crystal; space group; case; method; remark; result
MgRh2Zn2(100) slab; P4/mbm; 13.8 Å thin film; HSE06; -; density of states within about 0.2 eV of the Fermi energy 0.281 states/eV per atom
Ti4InSnC2; P-6m2; neutral Ti vacancy (site 1 of 2), 32-atom cell, from the pure elements; HSE06; doubtful: it includes the strain energy of another functional's geometry; formation enthalpy 4.15 eV
CaNi2Ga; P63/mmc; neutral Ni_Ga defect, supercell size: 32 atoms, reference: pure elements; WC; doubtful: it includes the strain energy of another functional's geometry; formation enthalpy 1.25 eV
HfZrMo; -; (100) thin film, ca. 8 Å thick, outermost zirconium exchanged for titanium; HSE06; -; density of states within about 0.2 eV of the Fermi energy 0.882 states/eV per atom
Sr2LaRh4Sb3; P-4m2; neutral V_Sr defect, supercell size: 30 atoms, reference: pure elements; optB88-vdW; doubtful: it includes the strain energy of another functional's geometry; formation enthalpy 3.04 eV
TaRh3; -; (0001) thin film, roughly 11 angstroms thick; PBEsol; -; work function Φ 5.04 eV
Mg2Pd5Au5; C2/m; -; SevenNet-l3i5 (machine-learned potential); -; enthalpy of formation -0.38 eV per atom
Nb2CN; P-6m2; (11-20) surface, 4.5 Å film; r2SCAN; -; density of states within about 0.2 eV of the Fermi energy 0.678 states/eV per atom
La4YIn5(110) slab; P4/mmm; 8.1 Å thin film; optB88-vdW; doubtful: the cell's symmetry or starting geometry may have kept it from a lower structure; density of states within about 0.2 eV of the Fermi energy 1.399 states/eV per atom
Mn3FeSi4; R3; neutral V_Si defect (next to 1 Fe, 6 Mn and 6 Si), 32-site supercell; HISS; -; "density of states within about 0.4 eV of the Fermi energy 0.262 states/eV per atom; spin polarization near the Fermi level -21.96 %; total magnetization of the cell 41.01 μ_B; maximum local spin moment 3.387 μ_B"
CdAt2; R-3m; nanosheet, 1 monolayer; rVV10; -; enthalpy of formation -0.49 eV per atom
Ag2Sn3Se8; C2/m; Al_Sn defect (site 2 of 2), 1-in-6 replacement; BEEF-vdW; -; energy of substitution -0.65 eV
Ca2Rh4InSb3; C222; Pb_Sb defect (4-fold site), 1-in-9 replacement; AM05; -; density of states within about 0.4 eV of the Fermi energy 0.611 states/eV per atom
Pb8Se3Te5; P-4m2; neutral Te vacancy (site 4 of 4), 32-atom cell; WC; -; "total magnetization of the cell 0.041 μ_B; maximum local spin moment 0.003 μ_B"
Fe2CoAl(110) slab; F-43m; 6.0 Å thin film; HISS; doubtful: the cells may be in different spin or electronic states, so their differences needn't come from the stated change; magnetic moment per atom 1.82 Bohr magnetons per atom
ScAlGe; P4/nmm; -; LDA; -; density of states within about 0.4 eV of the Fermi energy 0.514 states/eV per atom